DFT results

formula	symmetry	functional	G0W0/r2SCAN relative band narrowing at EF [%]	G0W0 occupied bandwidth (r2SCAN starting point) [eV]	Fermi-level renormalisation factor Z from single-shot GW on r²SCAN
RbBiO3	Pm-3m	G₀W₀@r2SCAN	-1	11.86	0.53